DFT results

When BeS (F-43m) is measured, the formation enthalpy is -234 kJ/mol (298 K). HSE06 hybrid DFT gives tetragonal BeS (space group P4₂/mnm, No. 136) (remark: doubtful: it includes the strain energy of another functional's geometry) a ΔH_f of -1.12 eV/atom.
r2SCAN meta-GGA gives triclinic Pb₂Hg₄Se₃S₃ (space group P1, No. 1) (+1% equibiaxial strain in (001)) a maximum first-shell bond length around sulfur of 3.051 Å.